Simulation summary

Compound & Space group & System & measured & Method & Remark & Result \\
\hline
tetragonal Ir$_2$ZnAl & P4/mmm, No. 123 & neutral Ir-site vacancy, 32-atom host supercell & - & HSE06 & - & average DOS within approximately ±0.4 eV of the Fermi level 0.247 states/eV per atom \\
trigonal PtPd$_2$Ag$_3$ & P$\bar{3}$m1, No. 164 & substitutional Cu on the Pd site (next to 6 Ag and 6 Pd), doped with 25% copper & - & SOGGA & doubtful & average DOS within approximately ±0.4 eV of the Fermi level 0.498 states/eV per atom \\
tetragonal YZn$_2$Al$_2$ & I4/mmm, No. 139 & - & - & BLYP & - & average DOS within approximately ±0.4 eV of the Fermi level 0.286 states/eV per atom \\
monoclinic La$_3$ScI$_4$Br$_4$ & Cm, No. 8 & - & - & vdW-DF-C09 & - & ΔE$_f$ -1.93 eV atom⁻¹ \\
monoclinic ZrVSe$_4$ & P2$_1$, No. 4 & neutral Zr on the vanadium site, 24-atom host supercell & - & PBEsol & - & average DOS within approximately ±0.4 eV of the Fermi level 0.367 states/eV per atom; spin polarisation in the vicinity of the Fermi level 58.68 %; total spin magnetic moment of the cell 3.117 μB; maximum spin magnetic moment on a single atom 1.162 μB \\
monoclinic ordered Ba$_{0.25}$Sr$_{0.75}$ZrO$_3$ & Pm, No. 6 & neutral O-site vacancy (site 3 of 8), 40-atom supercell, referenced to the pure elements & - & HSE06 & doubtful: it includes the strain energy of another functional's geometry & E$_{form}$ 6.72 eV \\
rhombohedral In$_2$S$_3$ (indium sulfide) & R$\bar{3}$c, No. 167 & substitutional Cr on the In site, site fraction 1/12 & - & r2SCAN & - & total spin magnetic moment of the cell 2.997 μB; maximum spin magnetic moment on a single atom 3.020 μB \\
monoclinic Hf$_3$SnO$_8$ & P2, No. 3 & - & - & PBEsol & - & m$_e$* 1.17 m_0 \\
orthorhombic Ba$_3$SrPBr$_5$ & Imm2, No. 44 & - & - & r2SCAN & doubtful & hole effective mass (harmonic mean over directions) 5.720 m_0 \\
orthorhombic Ag$_2$SiSeTe$_2$ & Cmc2$_1$, No. 36 & - & - & PBEsol & - & ΔE$_f$ -0.07 eV atom⁻¹ \\
Ta2NbRu & Fm-3m & - & - & LDA (VWN) & - & average DOS within approximately ±0.4 eV of the Fermi level 0.648 states/eV per atom \\
tetragonal CaMgSn & P4/nmm, No. 129 & substitutional Ge on the Sn site, site fraction 1/8 & - & PBEsol+D3 & doubtful: it includes the strain energy of another functional's geometry & substitution energy E$_{sub}$ 0.06 eV \\
tetragonal YbPb(110) surface & P4/mmm, No. 123 & 12.5 Å slab & - & r2SCAN+SOC & doubtful: it includes the strain energy of another functional's geometry & specific surface energy 0.60 J/m2 \\
monoclinic ordered InSbS$_{1.5}$Te$_{1.5}$ & Pm, No. 6 & - & - & r2SCAN+D3(BJ) & - & ΔE$_f$ -0.35 eV atom⁻¹ \\
orthorhombic ZrTaAu$_8$ & Cmmm, No. 65 & - & - & PET-OMAD-S (machine-learned potential) & - & B$_0$ 161 GPa \\
FePtPdNi & I-4m2 & - & - & PET-OMat-S (machine-learned potential) & - & B$_0$ 155 GPa \\
tetragonal Al$_2$MoO$_6$(100) surface & P4$_2$/mnm, No. 136 & 6.7 Å slab & - & MACE-MPA-0+D3(BJ) (machine-learned potential) & - & specific surface energy 1.24 J/m2 \\
SiN2 & Pa-3 & - & - & HSE06 & - & strong-absorption onset (α = 10 μm⁻¹) 7.877 eV; spectral reflectance at 589 nm 13.68 %; index of refraction n for 589 nm light 2.174; optical extinction coefficient at a wavelength of 589 nm 0.000; index of refraction n for 193 nm light 2.480; optical extinction coefficient at a wavelength of 193 nm 0.000 \\
ScZr2PdCu2Al3 & Amm2 & Cd substituting for Pd, 1 in 4 & - & HSE06 & - & average DOS within approximately ±0.4 eV of the Fermi level 0.467 states/eV per atom \\
rhombohedral Mg$_3$Y$_2$Cu & R$\bar{3}$m, No. 166 & - & - & HSE06 & - & average DOS within approximately ±0.4 eV of the Fermi level 0.662 states/eV per atom \\
tetragonal Ba$_2$Sr$_2$Cu & P4/mmm, No. 123 & neutral Cu self-interstitial, 30-atom supercell, referenced to the pure elements & - & vdW-DF3-opt1 & doubtful: it includes the strain energy of another functional's geometry & E$_{form}$ 0.07 eV \\
D03 triiron silicide & - & substitutional Ta on the Fe site (next to 4 Fe and 4 Si), site fraction 1/24 & - & r2SCAN+rVV10 & - & substitution energy E$_{sub}$ 0.61 eV \\
Cs3MnI5 & I4/mcm & Na substituting for Cs (10-fold site), 1 in 12 & - & r2SCAN & - & length of lattice vector a 10.38 Å; unit cell dimension c 16.32 Å; avg. dopant–NN distance (10 neighbors) 4.134 Å; volumetric strain based on volume per atom 0.042 % \\
MoInO4 & Cmmm & (010) surface, 13.6 Å film & - & HISS & doubtful: the run may have ended in a false, metastable or unconverged electronic or spin state & E$_{vac}$ − E$_F$ 5.61 eV \\
cubic zirconium vanadate & Pa$\bar{3}$, No. 205 & substitutional Ti on the Zr site, site fraction 1/4 & undoped ZrV2O7 (Pa-3): optical gap 2.05 eV (ceramic, 298 K, UV-vis absorption) & SCAN0 & - & computed largest energy gap near the Fermi level 4.801 eV; computed occupied-unoccupied gap 4.801 eV \\
orthorhombic CaMg$_4$Ir & Pmma, No. 51 & - & - & r2SCAN & - & length of lattice vector a 8.683 Å; unit cell dimension b 4.247 Å; unit cell dimension c 7.507 Å \\
ordered As$_2$S$_{1.5}$Te$_{1.5}$ & - & 2D form & - & PBEsol & doubtful & ionization potential 5.88 eV \\
tetragonal Hf$_2$Co$_2$Au & P4/mbm, No. 127 & - & - & r2SCAN & - & ΔE$_f$ -0.34 eV atom⁻¹ \\
triclinic Mg$_4$CdHgSe$_6$ & P1, No. 1 & - & - & MS0 & doubtful: it includes the strain energy of another functional's geometry & ΔE$_f$ -1.07 eV atom⁻¹ \\
orthorhombic BaAg$_2$Te$_2$(010) surface & Pnma, No. 62 & 4.6 Å slab & - & HISS & doubtful: it includes the strain energy of another functional's geometry & specific surface energy 0.38 J/m2 \\
orthorhombic KAuO$_2$ (potassium aurate) & Cmcm, No. 63 & (100) face, 4.3 Å slab & - & WC & doubtful: it includes the strain energy of another functional's geometry & specific surface energy 0.20 J/m2 \\
monoclinic ZrV$_7$C$_4$S$_4$ & C2/m, No. 12 & pair in the close arrangement & - & PBEsol & - & average DOS within approximately ±0.4 eV of the Fermi level 0.666 states/eV per atom; E(pair) − E(isolated defects) -0.136 eV \\